Calculated properties

| Formula | Symmetry | Theory | Remark | Formation enthalpy [eV atom⁻¹] |
|---|---|---|---|---|
| TaWNb2C4 (tantalum tungsten niobium carbide) | P3m1, trigonal | DFT-r2SCAN | - | -0.25 |
| ReWSSe3 | Pmn2_1, orthorhombic | SCAN | doubtful: it includes the strain energy of another functional's geometry | -0.37 |
| Ca2AgZn2 | Immm | vdW-DF-cx | - | -0.28 |
| Nb2Ta2Hf4SiGe3 | C2, monoclinic | PET-OMat-S (machine-learned potential) | - | -0.61 |
| CaMgGa2Al intermetallic | I-4m2, tetragonal | DFT (LDA) | doubtful: it includes the strain energy of another functional's geometry | -0.40 |
| CsSr2Nb3O10 | P4/mmm | DFT (LDA) | doubtful: it includes the strain energy of another functional's geometry | -3.24 |
| In4NSb3 | R3m, rhombohedral | r²SCAN+SOC | - | 0.08 |
| NaCdI3 (sodium cadmium iodide) | C2/m, monoclinic | rVV10 | - | -1.12 |
| VMoS2Se2 | P-6m2, hexagonal | RPA@PBEsol | doubtful: it includes the strain energy of another functional's geometry | -0.87 |
| ZrSn3S8 (zirconium tin sulfide) | R-3m, rhombohedral | rVV10 | - | -0.74 |
| CsKCa2Sb2 (cesium potassium calcium antimonide) | P4mm, tetragonal | SCAN | doubtful: it includes the strain energy of another functional's geometry | -0.91 |
| La2ZnIn3 intermetallic | Cm, monoclinic | DFT-HSE06 | doubtful: it includes the strain energy of another functional's geometry | -0.60 |
| Sr2CaNi3Si6 (strontium calcium nickel silicide) | C2/m, monoclinic | MS-PBEl | - | -0.47 |
| TaRuPt4 | F-43m | DFT-PBEsol | - | 0.01 |
| Ti4AgInN2 (titanium silver indium nitride) | P-6m2, hexagonal | DFT-r2SCAN | - | -1.12 |
| Mg6CdO7 | R-3m | DFT-r2SCAN | - | -2.75 |
| GaInB2As4 | Amm2, orthorhombic | r²SCAN+SOC | - | 0.02 |
| Ru5Ag3 intermetallic | Amm2, orthorhombic | DFT-PBEsol | - | 0.56 |
| SnPb3S3Se | Pmmm | optB88-vdW | doubtful: it includes the strain energy of another functional's geometry | -0.65 |
| Sr6SeSTe4 | C2/m, monoclinic | DFT (LDA) | doubtful: it includes the strain energy of another functional's geometry | -1.87 |
| CoCuAl2 intermetallic | Pmc2_1, orthorhombic | DFT-HSE06 | - | -0.18 |
| LuZnGa5 intermetallic | P4/mmm, tetragonal | DFT-r2SCAN | - | -0.22 |
| CsLiS (cesium lithium sulfide) | P-6m2, hexagonal | r²SCAN+D3(BJ) | doubtful: it includes the strain energy of another functional's geometry | -1.39 |
| LaZn4Si3 (lanthanum zinc silicide) | P4/mmm, tetragonal | r²SCAN+SOC | - | -0.27 |
| Cd3Pt4Cu intermetallic | I4/mmm, tetragonal | PET-OMAD-S (machine-learned potential) | - | -0.25 |
| Zr2AuGa intermetallic | P4/mmm, tetragonal | DFT-PBEsol | - | -0.59 |
| Cd4SnTe5 | R3m | DFT-r2SCAN | - | -0.44 |
| YNi3ZnAl intermetallic | P2/m, monoclinic | DFT-PBEsol | - | -0.50 |
| NaRh3B (sodium rhodium boride) | P6/mmm, hexagonal | r²SCAN+SOC | - | -0.09 |
| Pb8SSe6Te | Cmmm, orthorhombic | DFT-r2SCAN | - | -0.65 |
| La4Zn3Ga intermetallic | R-3m, rhombohedral | DFT-r2SCAN | - | -0.41 |
| Ta3NbS8 (tantalum niobium sulfide) | R-3m, rhombohedral | BEEF-vdW | - | -1.07 |